First-principles data

When YScO3 [R-3c] (at 6 GPa) is calculated with DFT (LDA), the computed direct gap E_g,dir is 3.675 eV. When ordered W0.25Mo0.75Se2 [Pmm2] (+1.5% biaxial strain in the (010) plane) is calculated with HSE06@PBE, the computed direct gap E_g,dir is 1.634 eV.